Computed values

Calculations on PdGe2 (Cmce, no. 64) with PBEsol yield a N(E) within ~0.4 eV of EF of 0.347 states/eV per atom, a Voigt–Reuss–Hill shear modulus of 35.26 GPa, a VRH-averaged elastic modulus E of 96.34 GPa, a Poisson's ratio (Voigt–Reuss–Hill average) of 0.366, a longitudinal sound velocity vl (polycrystalline) of 4.527 km s⁻¹ and a polycrystalline shear wave velocity of 2.080 km s⁻¹.
Calculations on FeSnPb (Ima2) (spins ferromagnetic) with r2SCAN yield a N(E) within ~0.4 eV of EF of 0.572 states/eV per atom, a near-EF spin polarization of -35.29 % and a maximum atom-resolved spin moment of 2.941 μB.
With HSE06, we obtain for La2Cu2O5 (Pbam, no. 55) (biaxially strained by +1.2% in the (001) plane) a N(E) within ~0.4 eV of EF of 0.178 states/eV per atom, a ΔE vs. the undeformed cell of 2.540 meV/atom and an average in-plane stress (tensile positive) of 2.681 GPa.
With revTPSS, we obtain for Cu4Ru2NiAl9 (P4mm) a N(E) within ~0.4 eV of EF of 0.284 states/eV per atom.
Calculations on MoCu3S4 (Ima2) with PBEsol yield a N(E) within ~0.4 eV of EF of 0.400 states/eV per atom and a ΔE relative to the P-43m configuration of 106.6 meV/atom.
Calculations on VMo4S4Se6 (P3m1) (on the lattice of VSn4S4Se6) with rev-vdW-DF2 yield a N(E) within ~0.4 eV of EF of 0.970 states/eV per atom, a near-EF spin polarization of 31.88 % and a maximum atom-resolved spin moment of 1.706 μB.
With N12, we obtain for Lu4Sb2BiAs (R3m, no. 160) (ordered R3m structure with 30% unlike-atom pairs) a N(E) within ~0.4 eV of EF of 0.193 states/eV per atom.
Calculations on ZrMo3S2Te6 (P3m1) with rev-vdW-DF2 yield a N(E) within ~0.4 eV of EF of 0.419 states/eV per atom.
Calculations on V2Mo2Se3Te5 (Cm, no. 8) (8 GPa) with rev-vdW-DF2 yield a N(E) within ~0.4 eV of EF of 0.620 states/eV per atom.
Calculations on Sc2CrNi9 (P4/mmm, no. 123) (uniaxially strained by +1.5% along [001]) with BEEF-vdW yield a N(E) within ~0.4 eV of EF of 1.014 states/eV per atom, a near-EF spin polarization of 33.05 %, a maximum atom-resolved spin moment of 1.748 μB, a ΔE vs. the undeformed cell of 1.194 meV/atom and a uniaxial stress (+ tensile, − compressive) of 2.133 GPa.
With PBEsol, we obtain for V8Ga4BC3 (R3m) (-0.8% biaxial strain in the (0001) plane) a N(E) within ~0.4 eV of EF of 0.506 states/eV per atom, a ΔE vs. the undeformed cell of 1.798 meV/atom and an average in-plane stress (tensile positive) of -2.841 GPa.
Calculations on Cd5SnSe4Te2 (Pmm2, no. 25) (fixed Hg5SnSe4Te2 cell) with PBEsol yield a N(E) within ~0.4 eV of EF of 0.315 states/eV per atom.
Calculations on Ti10SeS7 (P1, no. 1) (fixed Pt10SeS7 cell) with PBEsol yield a N(E) within ~0.4 eV of EF of 0.931 states/eV per atom.
With HSE06, we obtain for Ir3Co (Imm2) (spins 120° spiral) a N(E) within ~0.4 eV of EF of 0.460 states/eV per atom and a maximum atom-resolved spin moment of 2.403 μB.
Calculations on CrHfCN (Imma, no. 74) with GAM yield a N(E) within ~0.4 eV of EF of 0.347 states/eV per atom, a near-EF spin polarization of 64.81 % and a maximum atom-resolved spin moment of 2.810 μB.
Calculations on Mn2Pt10AsP (I4/mmm) (spins alternating (101) planes) with rMS-RPBEl yield a N(E) within ~0.4 eV of EF of 0.551 states/eV per atom and a maximum atom-resolved spin moment of 4.152 μB.
Calculations on LaCoNb2O7Br (P4/mmm, no. 123) (biaxially strained by +1.5% in the (001) plane) with LAK yield a N(E) within ~0.4 eV of EF of 0.243 states/eV per atom, a near-EF spin polarization of -96.01 % and a maximum atom-resolved spin moment of 2.674 μB.
With HSE06, we obtain for LaCo4B (P6/mmm, no. 191) (spin-polarized, FM) a N(E) within ~0.4 eV of EF of 0.491 states/eV per atom, a near-EF spin polarization of -39.54 % and a maximum atom-resolved spin moment of 2.087 μB.
With r2SCAN, we obtain for Ag3Zn8 (C2/m, no. 12) a N(E) within ~0.4 eV of EF of 0.230 states/eV per atom.
With r2SCAN, we obtain for ZrPb2 (Fddd, no. 70) a N(E) within ~0.4 eV of EF of 0.585 states/eV per atom.
With PBEsol, we obtain for Ta2TiSi3C6 (P3m1, no. 156) ((11-20) in-plane biaxial strain of +3%, no out-of-plane cell relaxation) (remark: doubtful: the average over energy may be far from the value at the Fermi level itself, and can even change the other way) a N(E) within ~0.4 eV of EF of 0.317 states/eV per atom.
Calculations on Sn4Zn4Te3Se5 (Cm, no. 8) with vdW-DF yield a N(E) within ~0.4 eV of EF of 0.097 states/eV per atom.
Calculations on V2MnIr9 (P4/mmm) with PBEsol (remark: not the ground state) yield a N(E) within ~0.4 eV of EF of 0.702 states/eV per atom, a near-EF spin polarization of 23.90 %, a Voigt–Reuss–Hill shear modulus of 223.5 GPa, a VRH-averaged elastic modulus E of 549.7 GPa, an elastic modulus C11 of 557.4 GPa and an elastic modulus C12 of 232.0 GPa.
With rev-vdW-DF2, we obtain for Hf2Sn3Se10 (C2/m, no. 12) (biaxially strained by -1.5% in the (001) plane) a N(E) within ~0.4 eV of EF of 0.314 states/eV per atom, a ΔE vs. the undeformed cell of 2.874 meV/atom and an average in-plane stress (tensile positive) of -1.210 GPa.